formula; system; theory; remark; result
AlMe3 adsorbed on a free monolayer of h-BN; intact molecule, surface coverage 0.74 nm^-2; RPBE-D3//r²SCAN+rVV10; "not checked against measurements; counts from the monomer, though the vapour can be largely dimers"; adsorption energy, negative when adsorption is favourable -0.48 eV
amorphous Ga2O3 (a-Ga2O3); O atom (bonded to 3 Ga at 1.84 to 1.93 Å), quenched, defect-free, sample ID 3; r²SCAN; "such values missed their lab check; a learned potential made the glass"; "C_Q(¹⁷O) 5.12 MHz; EFG tensor asymmetry 0.57"
Ta on Si's site in a stack of amorphous SiO2 between TaN(001) electrodes with 4.0 more O per nm²; 2.2 Å from the electrode's outer plane at interface 1, at a site bonded to 4 O, 8.0×10¹³ per cm²; r²SCAN; "one site in one model; the defect moves or rebonds away from this site; includes another atom's leaving its site; another form of the defect shifts it differently; only its sign was checked against measurements"; change in electron barrier height, ΔΦ_B,n (positive = higher EWF) -0.05 eV
amorphous InGaZnO4 (a-InGaZnO4); "Ga atom (bonded to 4 O and 1 H; to 4 O without the defect; 1.68 Å from the defect) at an O vacancy holding two H (charge 0; as two H on metals; the missing O was bonded to 2 Ga and 1 Zn; nearest metals Ga at 1.9 Å, Zn at 2.1 Å, Ga at 2.5 Å, Ga at 3.1 Å and Zn at 3.4 Å)"; r²SCAN; "such values missed their lab check; a learned potential made the glass"; "nuclear quadrupole coupling constant C_Q of ⁷¹Ga 15.1 MHz; EFG tensor asymmetry 0.57"